Calculated properties

At the rev-vdW-DF2 level, solid Pd(C8H11O2)2 (C8H11O2 has SMILES CC(=O)C1=C([O-])CCCC1) (molecular crystal, space group Pbca, 4 formula units per primitive cell) shows a lowest optical phonon frequency ω<sub>opt</sub>(Γ) of 32 cm-1.